r²SCAN+rVV10 predicts that SnS2 on In2Se3-oct has a binding energy per unit area of 12.3 meV Å⁻², a d_int of 3.45 Å and an interfacial dipole of -0.0308 eV.